Simulation summary

ZrGeSi2O8 (space group Imm2, No. 44) / SevenNet-l3i5+D3(BJ) (machine-learned potential) / lowest zone-center optical phonon frequency (negative if imaginary): -220.4 cm-1
TiNb3Ru4 (space group P4/mmm, No. 123) / SevenNet-0 (machine-learned potential) / lowest zone-center optical phonon frequency (negative if imaginary): 51.19 cm-1
Ga3Li (space group Pm-3m, No. 221), -2.4% biaxial strain in the (111) plane / r²SCAN / lowest zone-center optical phonon frequency (negative if imaginary): 96.45 cm-1
ordered Mg0.5Zn0.5O (space group R-3m, No. 166), +0.5% uniaxial strain along [11-20] / rigid-ion Morse (force field) / lowest zone-center optical phonon frequency (negative if imaginary): 121.3 cm-1
FeSe (space group P4/nmm), -1.5% uniaxial strain along [110] / optB88-vdW (remark: doubtful) / lowest zone-center optical phonon frequency (negative if imaginary): 129.5 cm-1
Ag2In2SeS3 (space group C2) / PET-MAD-S 1.6 (machine-learned potential) / lowest zone-center optical phonon frequency (negative if imaginary): 17.04 cm-1
Au3Zn (space group Pm-3m, No. 221), on the lattice of Au3Cd / optB88-vdW / lowest zone-center optical phonon frequency (negative if imaginary): 51.48 cm-1
Cd2SeTe (space group P3m1), +3% biaxial strain in the (0001) plane, other dimensions held / GGA-PBE / lowest zone-center optical phonon frequency (negative if imaginary): 33.60 cm-1